## amorphous SiO2 with 4.1 OH per nm², gain peak (mostly the O-H stretch of hydrogen-bonded OH bonded to Si) in the infrared difference spectrum (after less before, reacting groups only, field normal to the surface, 20 cm-1 line width) of the step O-H* + (O)2MoCl3* → (O)3MoCl2* + HCl (earlier: MoCl5 binds at O-H and loses Cl as HCl, then the grafted group loses Cl as HCl to another O-H), 1.5 nm² cell
r²SCAN+rVV10 results
remark: such values missed their lab check in r2SCAN+rVV10; one small patch, and a learned potential made the glass; noisy force constants; the product may have lower forms
harmonic frequency: 3654 cm^-1